Simulation summary

Within DFT-r2SCAN, an O atom (bonded to 3 Ga at 1.83 to 1.98 Å) in Ga2O3 in the amorphous state (quenched sample no. 6, free of defects) (remark: such values missed their lab check; a learned potential made the glass) is found to have a ¹⁷O NMR quadrupolar coupling parameter C_Q of 5.81 MHz and a η_Q of 0.34.
the reaction CHC* → CH* + C* on Al-terminated D023-ZrAl3(110) was studied in harmonic transition-state theory on optB88-vdW//rev-vdW-DF2 (remark: the same calculation in rev-vdW-DF2 missed its lab check on barriers; the saddle has no imaginary mode on a rigid slab), where its lg(k_fwd/s⁻¹) at 200 °C equals 1.1, its lg(k_fwd/s⁻¹) at 300 °C equals 3.2, its lg(k_fwd/s⁻¹) at 400 °C equals 4.6 and its log10 of the reverse reaction rate per site in s⁻¹ at unit coverages and 300 °C equals 1.1.
An In atom (with a share of the trapped electrons; neighbours O at 2.11, 2.20, 2.21 and 2.27 Å; nearest metal In at 3.02 Å; 3.26 Å from the defect) at interstitial H (charge -1; as a hydroxyl; nearest metals Zn at 2.4 Å, Zn at 2.5 Å, Ga at 2.9 Å, Ga at 3.2 Å and In at 3.3 Å) in amorphous indium gallium zinc oxide with an atomic ratio of In:Ga:Zn = 3:1:2 was studied in r2SCAN ΔSCF (remark: not checked against measurements; a learned potential made the glass; it may ionize in a larger cell; metals trap two of the electrons, and in HSE06 such forms are almost never as stable as charge +1; includes a lasting rearrangement of the glass; without the cell's charged background, about 0.2 eV higher per unit of positive charge), where its XPS chemical shift ΔE_b of the In 3d level relative to its mean in the defect-free film equals -0.44 eV.
Within DFT-HSE06, a Si dangling bond (backed by three N) with Sb in place of the Si near the interface of Si3N4 on the polar faces of GaN (5.1 Å into the amorphous Si3N4 from interface 2, the N face, (000-1), of GaN against Si3N4) (remark: one site in one model) is found to have a net spin moment, q = 0 of 0.00 μ_B, a shortest bond length of the Sb atom, to N, charge state 0 of 1.991 Å and a q_IAO(Sb), charge state 0 of 1.25 e.
Within LAK on r2SCAN geometries, Cd-substituted AlAs (F-43m, 3.12% Cd occupancy on the Al site, 6.8×10²⁰ cm⁻³) (neutral dopants arranged periodically, fixed undoped r2SCAN cell, without spin-orbit interaction) (remark: not checked against measurements; the mass is rough, as the band is strongly mixed) is found to have a doped-to-undoped band velocity ratio at the Fermi surface, corrected for supercell band folding of 0.95.
A Ga atom (bonded to 5 O at 1.87 to 2.08 Å) in amorphous indium gallium oxide with an atomic In:Ga ratio of 1:5 (quenched sample no. 5, free of defects) was studied in DFT-r2SCAN (remark: such values missed their lab check; a learned potential made the glass; the sign means little, as η is near 1), where its nuclear quadrupole coupling constant C_Q of ⁷¹Ga equals 5.2 MHz and its η_Q equals 0.92.
An O atom (bonded to 2 In and 2 Zn; 3.38 Å from the defect) at interstitial H (charge -1; as H on metal; nearest metals Zn at 1.7 Å, Zn at 1.8 Å, Zn at 2.8 Å, Zn at 3.1 Å and In at 3.5 Å) in amorphous indium zinc oxide with an atomic In:Zn ratio of 1:1 was studied in DFT-r2SCAN (remark: such values missed their lab check; a learned potential made the glass; usually not the lowest form at this charge), where its ¹⁷O NMR quadrupolar coupling parameter C_Q equals 2.03 MHz and its η_Q equals 0.73.
C on the O site next to Sc on the Hf site in ferroelectric orthorhombic HfO2 (charge +2, at a 3-fold site of O, C1 symmetry, local vibrational mode: the highest of 2) was studied in HSE06 at r2SCAN's lattice (remark: its lab check passed, but had no case like this), where its harmonic wavenumber ν̃ equals 1119 cm⁻¹.
Within rev-vdW-DF2, Ti(N(CH3)2) adsorbed on Al-terminated Al3Ti(110) precovered with 8.6 C per nm² (A = 1.4 nm²) (remark: the surface itself rearranges; the layer rearranges into a lower form than its reference; the layer has a lower arrangement that the search missed; may include a further rebuilding of the surface) is found to have a ΔWF on adsorption of -0.35 eV and a highest adsorbate normal-mode frequency (harmonic approximation) of 2979 cm⁻¹.
ZnTe (F-43m) with I on 1.56% of the Te sites (2.8×10²⁰ cm⁻³) (periodic array of neutral dopants, at the undoped r2SCAN+rVV10 lattice, no spin-orbit coupling) was studied in TASK on r2SCAN geometries (remark: not checked against measurements), where its rms electron–impurity matrix element times supercell volume at momentum transfer 0.90 Å⁻¹, 0.42 eV from the band edge equals 100 eV Å³.
An O atom (bonded to 2 In and 1 Zn; 3.30 Å from the defect) at an O vacancy (charge +2; the missing O was bonded to 2 In and 2 Zn; nearest metals In at 2.4 Å, In at 2.4 Å, Zn at 2.6 Å, Zn at 3.4 Å and Zn at 3.5 Å) in amorphous In-Ga-Zn oxide (In:Ga:Zn = 2:1:3) was studied in HSE06 on r2SCAN geometries (remark: such values missed their lab check; a learned potential made the glass), where its ¹⁷O NMR quadrupolar coupling parameter C_Q equals 5.46 MHz.
the reaction [Mn(C2H7O7P2)(H2O)4]⁺(aq) ⇌ [Mn(C2H6O7P2)(H2O)4](aq) + H⁺(aq) (ligand, in any protonation state: 1-hydroxyethane-1,1-diphosphonate) was studied in LC-ωPBE-D3(BJ)/SMD//B3LYP-D4 with no outer waters and a literature proton hydration energy (remark: the same calculation in ωB97M-V/SMD missed its lab check; the method's mean absolute error on like measurements is 4.1 log units), where its acid dissociation exponent at 25 °C equals -0.4.
Within r2SCAN+rVV10//rev-vdW-DF2, CH3CH(CH3)OH adsorbed on Ru(0001) precovered with trimethylenemethane at 2.9 per nm² (1.02 nm² cell, tmm: trimethylenemethane) (remark: the same calculation in rev-vdW-DF2 missed its lab check on clean surfaces) is found to have an adsorption energy ΔE_ads (exothermic negative) of -0.40 eV.
Within r2SCAN ΔSCF on r2SCAN+rVV10 geometries, a C atom (in CH3; bonded to 3 H, and to O of the surface; one of 2 alike) of reacted AlMe3 (split into CH3Al (on O), CH3 (on O) and CH3CuO (with CuO from the slab, with no bond to the surface)) on bare Cu2O(111) (coverage 0.81 per nm²) (remark: not checked against measurements; another termination may be more stable; the surface is metastable, as it has a lower form; includes a rearrangement of the slab; other products may be lower) is found to have a C 1s BE shift (initial-state only, vs. C bound to 3 H and Al in Me3Al gas) of 2.95 eV.
An O atom (of a hydroxyl; neighbours Ga at 1.93 Å (which has 4 O), Ga at 1.98 Å (5 O); H at 1.003 Å; 1.0 Å from the defect) at interstitial H (charge +1; as a hydroxyl; nearest metals Ga at 2.3 Å, Ga at 2.4 Å, Ga at 2.7 Å, Ga at 3.0 Å and Ga at 3.0 Å) in amorphous In-Ga-Zn oxide (In:Ga:Zn = 1:4:1) (1 eV broadening, energy scale calibrated to ZnO's measured peak) was studied in LAK with a full core hole on r2SCAN geometries (remark: not checked against measurements; a learned potential made the glass), where its peak absorption cross section at the oxygen K edge (1st peak out of 3) equals 1.13 Mb, its O K-edge absorption cross section at the 2nd of 3 peaks equals 1.14 Mb and its σ_peak (O K-edge XAS, peak 3 of 3) equals 1.14 Mb.
an unsupported ultrathin film of rutile-phase TiO2 (P42/mnm) consisting of 6 cation planes parallel to (110) (p(2×1), clean surfaces, 2 In on Ti sites plus 1 O vacancy per 38 Å², dopants one cation layer below the surface) was studied in one-shot HSE06 on r2SCAN+rVV10 orbitals and geometries (remark: not checked against measurements; the k-mesh can miss a band edge), where its ionization potential (IP) at the face nearest the dopants equals 7.93 eV and its ionisation potential of the surface furthest from the dopants equals 8.28 eV.
As on Mo's site in free-standing monolayer 2H-MoS2 was studied in dielectric-dependent range-separated hybrid r2SCAN (remark: such values missed their lab check), where its ε(−1/−2) − E_v equals 2.92 eV, its E_c − ε(−1/−2) equals -0.17 eV and its vacuum-aligned ε(-1/-2) equals -3.74 eV.
the gas-phase dissociative ionization e⁻ + LaCl2(OEt) → LaCl2 + OEt⁺ (rearranged) + 2 e⁻ was studied in r2SCAN-D4//ωB97X-D3(BJ) (remark: not checked against measurements), where its E_th (thermochemical, 0 K) equals 11.16 eV.
gaseous GeCl3(OH) (name: trichloro(hydroxy)germane) was studied in G0W0@ωB97X-D3(BJ)//ωB97X-D3(BJ), where its E_B of occupied level 1 (numbered from the HOMO, degenerate levels grouped) equals 12.3 eV, its E_B of occupied level 2 (numbered from the HOMO, degenerate levels grouped) equals 12.3 eV, its E_B of occupied level 3 (numbered from the HOMO, degenerate levels grouped) equals 12.7 eV, its E_B of occupied level 4 (numbered from the HOMO, degenerate levels grouped) equals 12.9 eV, its E_B of occupied level 5 (numbered from the HOMO, degenerate levels grouped) equals 13.1 eV and its E_B of occupied level 6 (numbered from the HOMO, degenerate levels grouped) equals 14.1 eV.
A Zn atom (bonded to 4 O at 1.94 to 2.00 Å) (the highest in coupling of 3 such) in amorphous Ga-Zn oxide (Ga:Zn = 1:5) (defect-free, quenched sample 7) was studied in DFT-r2SCAN (remark: such values missed their lab check; a learned potential made the glass), where its ⁶⁷Zn quadrupole coupling constant (C_Q) equals 10.0 MHz and its η_Q equals 0.46.
a Si dangling bond back-bonded to two Si atoms and one O atom near the interface of a Si(001)/SiO2/Al-doped HfO2 stack (0.4 Å into the Si from interface 4, the lower (001) face of Si against SiO2, total charge 0, reaction: Si• + H2 → Si-H + H) was studied in HISS (remark: one path at one site in one model; the released atom ends up bonded, not free; an end point may not be fully relaxed; the same calculation in HSE06 missed its lab check), where its energy of the transition state with respect to the neutral dangling bond plus free H2 equals 0.96 eV and its energy change from the isolated neutral dangling bond and gaseous H2 to the final state equals -0.01 eV.
Within HSE06+D3(BJ)//r2SCAN+rVV10, monolayer MoTe2 with an adsorbed Ru_6 cluster (minimum-energy configuration found, non-reacted with the surface) (remark: the same calculation in r2SCAN+rVV10 missed its lab check; an atom lies within the surface; includes the cost of raising sunken adatoms to the surface; rests on an intact structure that is metastable against reacting with the surface; the program warned about an electronic state; its magnetic state differs between methods) is found to have an E_b = [n E_adatom/slab − E_cluster/slab − (n − 1) E_slab]/n of -0.42 eV.
Within PBEsol ΔSCF on r2SCAN+rVV10 geometries, an F atom (in ClF2; bonded to Cl; F-Cl 1.64 Å) of reacted ClF3 (split into ClF2HO (with OH from the slab, with no bond to the surface) and F (on Si)) on hydroxylated α-cristobalite SiO2(101) (single silanols, 4.9 OH/nm²) (surface coverage 0.61 nm⁻²) (remark: not checked against measurements; other products may be lower; less sure, as electrons probably drifted into a level that the hole pulls down) is found to have a F 1s BE shift from the 3-atom average of F bonded to Cl in gas-phase ClF3 of -0.95 eV.
Within HSE06-D3(BJ)//r2SCAN+rVV10 with a CCSD(T) cluster correction, the etch step (*Si)2(*SiH)SiH + CF3(g) → (*Si)2(*SiH)Si• + CHF3(g) (CF3• taking H) on (2×1)-reconstructed Si(100) surface with each dimer atom capped by a single H (in-plane cell area of 1.18 nm²) (remark: not checked against measurements) is found to have a pre-reaction adsorption energy (negative = favorable) of -0.13 eV, an E_rxn (non-interacting products minus non-interacting reactants) of -1.29 eV, a ΔE_rxn from isolated reactants to adsorbed products (before desorption) of -1.44 eV and an energy required to desorb the volatile reaction product of 0.16 eV.